Task: estimate the RPBE//rev-vdW-DF2 result for the elementary step Ru(cyclo[C(CH₂)CHCHCHCH])(ads) → Ru(ads) + cyclo[C(CH₂)CHCHCHCH](ads) on the Ru(0001) surface (remark: DFT didn't follow the whole path).
Answer: transition-state energy relative to the adsorbed reactant 0.91 eV

Task: estimate the LAK on r2SCAN geometries result for a Zn atom (bonded to 4 O; to 5 O without the defect; 3.59 Å from the defect) at an O vacancy holding two H (charge +2; as one H on metal and a hydroxyl; the missing O was bonded to 3 In; nearest metals In at 2.0 Å, In at 2.1 Å, In at 2.3 Å, Zn at 3.1 Å and In at 3.2 Å) in am-InGaZnO₄ (remark: such values missed their lab check; a learned potential made the glass).
Answer: ⁶⁷Zn C_Q -24.0 MHz

Q: What does transition-state theory on rev-vdW-DF2//r2SCAN+rVV10 give for the reaction TaCl5 → TaCl4* + Cl* at a full inhibitor layer of aniline (bound by aniline → C6H6N* + ½ H2; 2.0 per nm²), less one molecule per cell, on clean W(110) surface (1.48 nm² slab cell, gas phase at 10 Pa) (remark: not checked against measurements; the inhibitors move aside, over an unknown barrier; with estimated vibrations)?
A: The Arrhenius activation energy of the reaction from the adsorbed state at 400 °C is 0.10 eV, the log10 of the rate constant from the adsorbed state in s⁻¹ at 400 °C is 12.5, the log10 k_r (reverse reaction, k_r in s⁻¹) at 400 °C is 12.6 and the lg(r_f / s⁻¹) per site, reverse reaction excluded, T = 400 °C is 4.0.

Task: estimate the r2SCAN meta-GGA result for an O atom (bonded to 1 In and 2 Zn; 1.58 Å from the defect) at interstitial H (charge -1; as a hydroxyl; nearest metals Zn at 2.4 Å, Zn at 2.4 Å, Zn at 2.5 Å, In at 2.7 Å and In at 3.0 Å) in amorphous InZnO_x (In/Zn = 1/1) (remark: not checked against measurements; a learned potential made the glass; it may ionize in a larger cell; metals trap two of the electrons, and in HSE06 such forms are almost never as stable as charge +1; without the cell's charged background, about 0.2 eV higher per unit of positive charge; with the core hole its sign may differ).
Answer: initial-state O 1s binding energy relative to the average for oxygen in the defect-free film -0.70 eV and initial-state O 1s core-level shift (CLS) from the same atom's binding energy in the pristine structure -0.17 eV

Q: What does G₀W₀@r2SCAN + r2SCAN relaxation energies give for interstitial C in wurtzite GaN (space group P63mc) (remark: a lower state may be missing; the host's gap may be too narrow; not converged with the cell's size; not checked against measurements)?
A: The (+1/+2) CTL above the VBM is 1.66 eV.

Q: What does scalar-relativistic r2SCAN give for an isolated neutral He–Tl atom pair (positive sign corresponds to δ+ on Tl, lowest electronic state obtained)?
A: The μ(R = 0.8 Å) is -2.54 D, the μ(R = 0.9 Å) is -3.06 D, the μ(R = 1 Å) is -3.18 D, the μ(R = 1.1 Å) is -3.01 D, the μ(R = 1.2 Å) is -2.72 D and the μ(R = 1.3 Å) is -2.41 D.

Task: estimate the harmonic transition-state theory on optB88-vdW//rev-vdW-DF2 result for the reaction Al(N(CH3)2)I* → Al(N(CH3)2)* + I* on Al/Sc-terminated Al3Sc(111) (remark: the same calculation in rev-vdW-DF2 missed its lab check on barriers).
Answer: log10 of the forward rate constant in s⁻¹ at 200 °C 10.6, log10 of the forward rate constant in s⁻¹ at 300 °C 11.2, log10 of the forward rate constant in s⁻¹ at 400 °C 11.6 and log10 of the reverse rate coefficient in s⁻¹ per surface site at 300 °C, for unit coverages of the reacting species 11.1

Task: estimate the transition-state theory on rev-vdW-DF2//r2SCAN+rVV10 result for bis(cyclopentadienyl)dimethylhafnium adsorbed on a full inhibitor layer of acetylacetone (enol) (bound by Hacac + OH* → C5H7O2* + H2O; 3.3 per nm²), less one molecule per cell, on amorphous HfO₂ with 6.7 OH/nm² (supercell area of 1.19 nm²) (remark: not checked against measurements; one patch of a glass that a learned potential made; with estimated vibrations).
Answer: base-10 logarithm of the rate constant for desorption of the intact molecule in s⁻¹ at 150 °C 12.7

Task: estimate the r2SCAN+rVV10 result for the band of the O-H stretch of hydrogen-bonded OH bonded to Si (the higher in wavenumber of 2 such; one mode per cell) at the reacting site before the step O-H* + SiMe2(NMe2)2 → O-SiMe(NMe2)2* + CH4 on amorphous SiO₂ with 4.1 OH/nm² (simulation cell of 1.5 nm²) (remark: such values missed their lab check in r2SCAN+rVV10; one small patch, and a learned potential made the glass).
Answer: ω_harm 3604 cm-1 and harmonic wavenumber after deuteration (H → D) 2624 cm-1

Q: What does RPBE//rev-vdW-DF2 give for O atom transfer from adsorbed CH₃O to the Al-terminated Al₃Ta(110) surface, leaving CH₃* (remark: a structure isn't fully relaxed)?
A: The transition-state energy relative to the adsorbed reactant is 1.53 eV.

Q: What does r2SCAN meta-GGA give for O at the Σ5 (310)[001] symmetric tilt grain boundary of Ir (fcc) (interstitial, 1.07 solute atoms/nm²)?
A: The shortest O-Ir contact is 2.03 Å, the Bader charge on the oxygen solute is -0.91 e and the normal expansion relative to the clean grain boundary is 0.05 Å.

Q: What does PBEsol on rescaled r2SCAN geometries give for a suspended (111)-oriented film, 1.82 nm in thickness, of cubic IrAl (space group Pm-3m) (21-layer slab, Al-terminated on both sides) (remark: not checked against measurements)?
A: The energy per atom relative to the bulk crystal at 0 K (excess atoms referenced to Al metal) is 0.135 eV per atom and the excess energy per unit nominal surface area at 0 K with metallic aluminum as the reference for surplus atoms is 1.46 J/m^2.

Task: estimate the r2SCAN on HSE06 geometries result for C_N–C_N in β-silicon nitride (charge -1, spin 1/2, on the N site with 3 Si at a mean 1.73 Å and the N site with 3 Si at a mean 1.73 Å, about C3h symmetry, nucleus: C with 3 Si at 1.78 Å, part of the defect and with the most spin, mean of 2 alike) (remark: this charge is never the stable one; in a test radical the isotropic part was over 25% off the all-electron value).
Answer: isotropic ¹³C hyperfine coupling constant 94.1 MHz and b(¹³C) (where A∥ = a + 2b) 40.4 MHz

Task: estimate the r2SCAN meta-GGA result for P21/c HfO₂ with 12.5% of the cations replaced by In and 12.5% by Nb (stress-free, Hf₂₄In₄Nb₄O₆₄ SQS supercell, one configuration) (remark: not checked against measurements).
Answer: mean electronic dielectric constant 4.74

Task: estimate the r2SCAN with HSE06 band edges result for the point defect As_N in orthorhombic disilicon dinitride oxide (Si₂ON₂) (space group Cmc2₁) (remark: the host's gap may be too narrow).
Answer: (0/+1) CTL above the VBM 1.02 eV and (0/+1) CTL below the CBM 5.60 eV

Task: estimate the one-shot HSE06 on r2SCAN+rVV10 orbitals and geometries result for a free-standing ZrO₂ slab (parent phase: polar orthorhombic Pca21, orientation: (100), cation layers: 6) (polar c axis, +1.5% in-plane biaxial strain, unpassivated) (remark: not checked against measurements; it may have no barrier to the lower form; only metastable; the k-mesh can miss a band edge).
Answer: mean electron affinity χ of the two faces, referenced to the bulk conduction band minimum 2.90 eV